SbAsP6 (space group R3) | DFT-r2SCAN (remark: doubtful) | mean electronic dielectric constant ε∞ 16.40 | polarization-averaged long-wavelength refractive index 4.050
KNa4CuO2Se (space group P4/mmm) | LDA+U | mean electronic dielectric constant ε∞ 3.592 | polarization-averaged long-wavelength refractive index 1.895 | ne − no 0.026
BeCd2Te3 (space group P3m1), +2.4% biaxial strain in the (0001) plane, other dimensions held | DFT-PBEsol (remark: doubtful) | mean electronic dielectric constant ε∞ 8.497 | polarization-averaged long-wavelength refractive index 2.915
BaSnWO6 (space group P312) | DFT (LDA) | mean electronic dielectric constant ε∞ 4.097 | polarization-averaged long-wavelength refractive index 2.024 | ne − no -0.271 | lowest zone-center optical phonon frequency (negative if imaginary) 71.11 cm-1
MoW3O12 (space group P1) | DFT-r2SCAN | mean electronic dielectric constant ε∞ 5.389 | polarization-averaged long-wavelength refractive index 2.321
MgZnCdSe3 (space group P21) | DFT-PBEsol | mean electronic dielectric constant ε∞ 6.321 | polarization-averaged long-wavelength refractive index 2.514
CsRb5OTe2 (space group Cm) | AK13 | mean electronic dielectric constant ε∞ 3.161 | polarization-averaged long-wavelength refractive index 1.778
HgGa2S2Se2 (space group C2), at 2 GPa | DFT-PBEsol (remark: doubtful) | mean electronic dielectric constant ε∞ 8.148 | polarization-averaged long-wavelength refractive index 2.854
BaZrAsPO8 (space group Cm), -1.6% biaxial strain in the (001) plane | EV93 | mean electronic dielectric constant ε∞ 3.090 | polarization-averaged long-wavelength refractive index 1.758
KBO2 (space group I-42d) | SOGGA | mean electronic dielectric constant ε∞ 3.131 | polarization-averaged long-wavelength refractive index 1.770 | ne − no -0.008; vs measured: KBO2 (hexagonal, R-3c): refractive index = 1.526 (at 589 nm, in the basal plane)
Ca2In2I3Cl3 (space group Cm) | DFT-r2SCAN | mean electronic dielectric constant ε∞ 4.053 | polarization-averaged long-wavelength refractive index 2.013
In3BiTa4O16 (space group P1) | DFT-r2SCAN | mean electronic dielectric constant ε∞ 4.975 | polarization-averaged long-wavelength refractive index 2.230
K2Li2SnTe4 (space group Fmm2), +2.4% biaxial strain in the (001) plane | DFT-PBEsol (remark: doubtful) | mean electronic dielectric constant ε∞ 6.739 | polarization-averaged long-wavelength refractive index 2.596
InGaSTe (space group Pmn21) | DFT-PBEsol (remark: doubtful) | mean electronic dielectric constant ε∞ 13.40 | polarization-averaged long-wavelength refractive index 3.661
InPSSe3 (space group P1) | DFT-r2SCAN | mean electronic dielectric constant ε∞ 6.008 | polarization-averaged long-wavelength refractive index 2.451
Sr2SnO2SeS (space group Cm) | DFT-r2SCAN | mean electronic dielectric constant ε∞ 4.962 | polarization-averaged long-wavelength refractive index 2.228